Computed values

PtSeTe (P3m1, trigonal), (11-20) surface, 7.9 Å thin film | PET-OMat-S (machine-learned potential) | surface formation energy: 0.79 J m⁻²
wurtzite GaP (P63mc), (11-20) surface, 7.8 Å film | GGA-PBE | surface formation energy: 0.64 J m⁻² [lab value: GaP (zinc-blende, F-43m): surface energy 1.9 J/m² ((110) face)]
CoNiGeSi (P21), (100) surface, 9.0 Å film | PW91 (remark: doubtful: it includes the strain energy of another functional's geometry) | surface formation energy: 0.72 J m⁻²
Mg2Be4P3N (Cm, monoclinic), (010) surface, 3.5 Å thin film | MACE-MPA-0+D3(BJ) (machine-learned potential) | surface formation energy: 1.11 J m⁻²
Ag3SnP7 (P21/m, monoclinic), (010) surface, 11.0 Å thin film | DFT-LDA (remark: doubtful: it includes the strain energy of another functional's geometry) | surface formation energy: 1.13 J m⁻²
CoCuGeSi (Pmn21, orthorhombic), (010) surface, 11.3 Å thin film | WC (remark: doubtful: it includes the strain energy of another functional's geometry) | surface formation energy: 1.86 J m⁻²
CoCuAl (I4mm, tetragonal), (110) surface, 8.0 Å thin film | r2SCAN meta-GGA (remark: doubtful: it includes the strain energy of another functional's geometry) | surface formation energy: 2.02 J m⁻²
L12 MnZn3, (111) surface, 4.4 Å thin film | GGA-PBE (remark: not the ground state) | surface formation energy: 0.94 J m⁻²
In (Fm-3m, cubic), (110) surface, 9.8 Å thin film | DFT-LDA | surface formation energy: 0.55 J m⁻² [lab value: In (I4/mmm): mean surface energy 0.63 J/m² (generally measured just below the melting point)]
Pb2SSe (P4/mmm, tetragonal), (110) surface, 6.1 Å thin film | revPBE (remark: doubtful: it includes the strain energy of another functional's geometry) | surface formation energy: 0.10 J m⁻²
RbAu (Pm-3m), (110) surface, 11.9 Å film | GGA-PBE | surface formation energy: 0.15 J m⁻²
YAlSi (Cmcm, orthorhombic), (100) surface, 6.0 Å thin film | r2SCAN meta-GGA (remark: doubtful: it includes the strain energy of another functional's geometry) | surface formation energy: 1.36 J m⁻²